First-principles data

Formula & System & Theory & Remark & Bloch spectral weight of the unfolded band at the Fermi level E$_{F}$ [%] & Projection of the band onto Cd atoms at the Fermi surface [%] & Contribution of the replaced host atom to the band at the Fermi surface before doping [%] \\
\hline
InAlP2 (P-4m2) with Cd on 12.5% of the Al sites (1.4×10²¹ cm⁻³) & ordered alloy, periodic array of neutral dopants, at the undoped r2SCAN lattice, no spin-orbit coupling & r2SCAN & not checked against measurements; the band is ill-defined at some k-points & 67 & 5.7 & 0.7 \\